WMoSTe3 (P3m1) / rev-vdW-DF2 (remark: without LO-TO splitting) / highest phonon wavenumber at q = 0 (without LO–TO splitting): 390 1/cm
AuCrC2O6 (R-3) / MACE-MPA-0 (machine-learned potential) (remark: doubtful: it relaxed to a cell whose proportions differ from the given one's by over 8%) / elastic tensor component C11: 168.4 GPa / elastic tensor component C12: 69.79 GPa / elastic tensor component C13: 71.90 GPa / elastic tensor component C33: 99.02 GPa / elastic tensor component C44: -5.73 GPa
Cr3Ge (Pm-3m, No. 221), -0.75% biaxial strain in the (111) plane / r2SCAN meta-GGA / calculated energy gap: 0.0 eV; vs observed: unstrained Cr3Ge (A15, Pm-3n): band gap = 0 eV (a metal, no gap)
AlAs / PBE0 / calculated min. direct gap: 3.623 eV; vs observed: smallest direct gap = 2.9 eV (300 K)